Simulation summary

Crystal; Space group; System; Method; Remark; Result
amorphous indium gallium zinc oxide (In:Ga:Zn = 5:1:6 in atomic ratio) with interstitial fluorine; -; mean over sites; HSE06 + transition-state theory with r2SCAN prefactors; "a learned potential made the glass; not checked against measurements; a lower hop is often missed; one hop doesn't show how mobile it is"; "log₁₀(k/s⁻¹) for the lowest-barrier F hop to another site, q = -1, 100 °C 0.6; log₁₀(k/s⁻¹) for the lowest-barrier F hop to another site, q = -1, 250 °C 4.2; log₁₀(k/s⁻¹) for the lowest-barrier F hop to another site, q = -1, 400 °C 6.1"
Be-doped Ge (Fd-3m, 3.4×10²⁰ cm⁻³, 0.781 at.% substitutional Be); -; periodic array of neutral dopants, at the undoped r2SCAN lattice, no spin-orbit coupling, conduction band edge taken at L; TASK on r2SCAN geometries; not checked against measurements; free holes per dopant 2
gaseous SnH3I; -; name: trihydridoiodotin; binary-encounter-Bethe (BEB) theory on G0W0 levels//ωB97X-D3(BJ); not checked against measurements; "total ionization cross section at an incident electron energy of 10 eV 0.0643 Å²; total ionization cross section at an incident electron energy of 12 eV 1.02 Å²; total ionization cross section at an incident electron energy of 15 eV 3.18 Å²; total ionization cross section at an incident electron energy of 20 eV 6.14 Å²; total ionization cross section at an incident electron energy of 30 eV 9.50 Å²; total ionization cross section at an incident electron energy of 50 eV 11.1 Å²"
subsurface interstitial Cl under the stepped Ru(10-15) surface; -; 1.0 Cl atoms/nm², most stable site 2.15 to 4.3 Å deep; r2SCAN+rVV10 on rescaled rev-vdW-DF2 geometries; "the same calculation in rev-vdW-DF2 missed its lab check on pure metals; metastable, as a structure with a displaced host atom lies over 1 eV lower"; "absorption energy E_abs of Cl referenced to HCl(g) − 1/2 H2(g) (negative when exothermic) 7.10 eV; energy difference ΔE with respect to Cl at the surface adsorption site 9.26 eV"
PtAl2; Fm-3m; fluorite-type structure, in compression along [100], other stresses relaxed; r²SCAN; past the first instability in r2SCAN; "length of the most stretched Al–Al bond at 24% compressive strain 3.235 Å; length of the most stretched Al–Al bond at 26% compressive strain 3.257 Å; length of the most stretched Al–Al bond at 28% compressive strain 3.281 Å; length of the most stretched Al–Al bond at 30% compressive strain 3.307 Å"
bare θ-TaN(0001), ending in Ta; -; ordered monolayer of the thiol C10H5F17S (R-SH → RS* + ½ H2, R = 1H,1H,2H,2H-perfluorodecyl), 3.84 molecules per nm², 2 per cell; BEEF-vdW on rev-vdW-DF2 geometries; "not checked against measurements; the uncoated surface has a lower, rebuilt form"; energy of reaction per attached molecule starting from the unfunctionalised substrate and the gas (negative if downhill) -3.41 eV
4H-SiC; -; aluminum-vacancy pair (Al(Si)–V(Si)), on the hexagonal site of Si and the quasi-cubic site of Si, net spin 3 μB at charge -2 and 2 μB at charge -3; HISS; "the spin is unsure; the pair isn't bound at some charges; such values missed their lab check"; "vertical PL energy, conduction band electron captured by the defect at q = -2 0.19 eV; optical ionization energy (vertical) for electron detrapping from charge -3 1.02 eV; E_em for hole capture at q = -3 (vertical, if radiative) 2.66 eV; optical ionization energy (vertical) for hole detrapping from charge -2 3.49 eV"
a single Cr adatom on monolayer WSe2; -; -; r2SCAN+rVV10; -; "nearest Se neighbor distance at the minimum-energy binding site 2.64 Å; perpendicular height over the clean surface's highest atom, in the most favorable site 1.81 Å; Bader charge at the most stable site 0.47 e; size of the adatom's Hirshfeld spin moment at its lowest-energy binding site 4.99 μB"